Simulation summary

compound	symmetry	case	functional	remark	result
clean anatase-TiO2(101) slab	-	surface Ti atom (bonded to 5 O, and to F of the adsorbate; 0.8 Å below the adsorbate-free surface's top heavy atom) beside reacted SiF4 (split into F3Si (on O and Ti) and F (on Ti)), adsorbate coverage of 0.86 per nm²	r²SCAN ΔSCF on r²SCAN+rVV10 geometries	its lab check passed, but had no case like this; other products may be lower; less sure for a transition metal in a compound	EB(Ti 2p3/2) − EB(substrate Ti 2p3/2) -0.07 eV; Ti 2p3/2 initial-state shift vs. the substrate line -0.30 eV; Ti 2p3/2 core-level shift from the substrate line (final-state part only) 0.23 eV
a-In–Ga–Zn–O with cation ratio In:Ga:Zn = 2:1:2	-	In atom (neighbours O at 2.06, 2.13, 2.16, 2.17 and 2.25 Å; nearest metal Zn at 3.05 Å; 5.23 Å from the defect) at an O vacancy holding one H (charge 0; as H on metal; the missing O was bonded to 2 Ga and 1 Zn; nearest metals Ga at 1.7 Å, Zn at 1.9 Å, Ga at 2.3 Å, Zn at 3.0 Å and In at 3.4 Å)	LAK on r²SCAN geometries	a learned potential made the glass; it may ionize in a larger cell; this form is never the stable one in HSE06	s-orbital spin population in the atom's PAW sphere 0.005 electrons; α minus β p-electron population in the atom's PAW sphere 0.000 electrons; d contribution to the atomic spin moment inside the PAW sphere 0.000 electrons
polar orthorhombic (Pca21) HfO2 with Ca on 6.25% of the cation sites and compensating vacancies on 3.12% of the O sites	-	(111) film at +2% biaxial strain, one quasi-random Hf30Ca2O62 cell, uniform polarization reversal through the tetragonal structure	DFT-LDA	the same calculation in r2SCAN+rVV10 missed its lab check; the tetragonal structure is distorted; real films switch at far lower fields	ideal coercive field from the steepest point of the switching energy profile, forward 10.6 MV/cm; intrinsic coercive field for backward switching, from the steepest slope of the energy path 6.4 MV/cm
bare Ti(0001)	-	surface Ti atom (bonded to H and 9 Ti; level with the adsorbate-free surface's top heavy atom; one of 2 alike) beside the adsorbed product of the step H2O → OH* + H* (H2O dissociates at a bond to H), coverage 0.84 per nm²	r²SCAN on r²SCAN+rVV10 geometries	the product may have lower forms	initial-state Bader charge of Ti (no core hole) 0.00 e; Bader charge on core-ionised Ti, counting the hole's positive charge -0.56 e
SnS-type Si2SeTe monolayer, SiSe side up and SiTe side down	-	displacement oriented along the diagonal, cell and atoms relaxed	DFT (PBEsol)	not checked against measurements; the gap closes away from the polar form, so it's sensitive to the k-mesh; the gap closes, so it's sensitive to the k-mesh	relative energy E_rel with the polar configuration as reference 16.85 meV per 4-atom cell
silicon (111) surface, initially bare with a (2×2) adatom and rest-atom structure, with 15.6 × 10¹⁴ Br atoms/cm² adsorbed	-	reaction 1/2 Br2(g) → Br(surface), A = 1.53 nm² per surface cell	r²SCAN+rVV10	this method missed its lab check on metals; a rebuilt layer, which a real surface needn't reach	average reaction energy from zero to this coverage -1.58 eV; mean energy of reaction for raising the coverage from 11.7 per nm² to this value -0.94 eV
SiF2N(CH3)2* → SiFN(CH3)2* + F* on the Ni/Si-terminated NiSi(010) surface (lattice parameters b < a < c)	-	-	RPBE//rev-vdW-DF2	not checked against measurements	reaction energy with each species adsorbed separately -0.51 eV
reaction Al(N(CH3)2)2(iPr-amd)* → Al(N(CH3)2)2* + iPr-amd* on Al/Cu-terminated θ-CuAl2(101)	-	iPr-amd: N,N'-diisopropylacetamidinate	rev-vdW-DF2	this method puts whole depositions too far uphill	reaction energy with each species adsorbed separately 0.05 eV
HZO	Pc	aluminum-carbon pair (Al_Zr–C_O), polar orthorhombic phase, Hf and Zr in alternate (001) planes, charge 0, spin 1/2, on the O site with 1 Hf and 2 Zr at a mean 2.11 Å, about C1 symmetry, nucleus: O with 1 Zr at 2.03 Å and 2 Hf at 2.04 to 2.12 Å, 3.07 Å from the atom with the most spin	HSE06 hybrid DFT	-	principal component of A(¹⁷O) with the smallest absolute value -8.16 MHz; ¹⁷O principal hyperfine coupling constant (middle by magnitude) -8.19 MHz; ¹⁷O HFC principal value Aii (greatest in magnitude) -13.7 MHz; core spin-polarisation contribution to A_iso(¹⁷O) 1.16 MHz
yttrium- and germanium-doped Pca2_1 ZrO2 with the two dopants on 12.5% and 6.25% of the cation sites respectively and 3.12% of the O sites vacant for charge compensation	-	fully relaxed, one Zr26Y4Ge2O62 SQS, uniform switching through the tetragonal P4_2/nmc structure	HSE06 on r²SCAN+rVV10 geometries	not checked against measurements; the polar phase is strongly distorted; the tetragonal structure is distorted; the reversed state isn't stable	ΔE‡ to reach the t phase 10.5 meV per formula unit
interstitial O near the interface of SiO2 on Si3N4	-	1.4 Å into the amorphous Si3N4 from interface 2, bonded to 2 Si at charge +2, bonded to 2 Si at charge -2	HSE06 hybrid DFT	one site in one model; its depth differs with its charge; this method missed its lab check	trap energy ET − EV for the 0/-2 transition, with respect to the a-Si3N4 valence band 1.48 eV; energy from the 0/-2 transition level up to the amorphous Si3N4 CBM 2.96 eV; trap energy ET − EV for the 0/-2 transition, with respect to the a-SiO2 valence band 3.82 eV; energy from the 0/-2 transition level up to the amorphous SiO2 CBM 3.66 eV
N(CH3)2-precovered (3.9 nm⁻²), Si-terminated TaSi2(10-12) with adsorbed SiCl4	-	lateral cell area: 1.53 nm²	r²SCAN+rVV10//rev-vdW-DF2	the same calculation in rev-vdW-DF2 missed its lab check on clean surfaces	ΔE_ads (negative for stable adsorption) -0.43 eV; ΔΔE_ads vs. clean surface (positive = weaker binding) -0.01 eV